Calculated properties

At the r2SCAN-D4//ωB97X-D3(BJ) level, the ligand redistribution InCl3(g) + SiF4(g) → InCl2F(g) + SiClF3(g) (remark: not checked against measurements; the saddle lies below the separated products; part of the path wasn't followed, so the barrier may be higher) shows a transition-state enthalpy at 298 K (relative to the separated reactants, singlet path) of 51.6 kJ/mol.